compound, space group, case, functional, remark, result
Y₈PSe₄S₃, "R3̄m, #166", "neutral Y monovacancy (next to 3 S and 3 Se), 32-atom host supercell, chemical potentials taken from the elemental phases", HSE06, doubtful: it includes the strain energy of another functional's geometry, formation energy 1.05 eV
GaAlSe3, Cmc21, -, PET-OMat-S (machine-learned potential), doubtful: it includes the strain energy of another functional's geometry, formation energy -0.69 eV atom⁻¹
LaRu₂AlO₆ (110), "Pmn2₁, #31", 8.9 Å thin film, PBEsol, -, ionization energy 3.95 eV
rock-salt NbC, Fm-3m, "Sb substituting for Nb, 1 in 16", TM, -, DOS near EF (about ±0.4 eV) 0.354 states/eV per atom
CuNiIrS₄, "Imma, #74", "Nb at the Ir position, 1 in every 4 substituted", HSE06, -, substitutional energy -1.19 eV
La₂Sc₄Ge₃O₂, "I4/mmm, #139", "Se at the O position, 1 in every 6 substituted", MACE-MPA-0 (machine-learned potential), -, substitutional energy 4.75 eV
CaRuCoSi2, I-4m2, "(100) surface, 8.0 Å film", r2SCAN, -, nearest-neighbor distance averaged over all atoms 2.428 angstrom; film thickness measured between the outermost atomic centers 6.195 angstrom; smallest interatomic separation 2.240 angstrom
ordered NbNiGe₀.₅Si₀.₅, "P4mm, #99", "neutral Si-on-Ge antisite defect, 24-atom host supercell", r2SCAN, -, DOS near EF (about ±0.4 eV) 0.677 states/eV per atom
Pb₄SnSSe₄ (110), "C2/m, #12", 8.1 Å thin film, HSE06, -, theoretical VBM–CBM gap 1.55 eV
GeSb₂SeTe₃, "Pm, #6", -, r²SCAN+rVV10, -, lattice constant a 7.229 angstrom; lattice parameter b 4.188 angstrom; unit cell dimension c 14.06 angstrom; crystallographic density Dx 6.165 g/cm3; nearest-neighbor distance averaged over all atoms 2.899 angstrom; angle between the a and c axes of the conventional cell 100.2 deg
La5Se4S, I4/mmm, "(110) surface, 9.0 Å film", r2SCAN, -, surface energy per unit area 0.54 J/m²
Nb₂WCrC₂, "P4mm, #99", "neutral Nb-on-W antisite defect, 24-atom host supercell, chemical potentials taken from the elemental phases", HSE06, doubtful: it includes the strain energy of another functional's geometry, formation energy -0.57 eV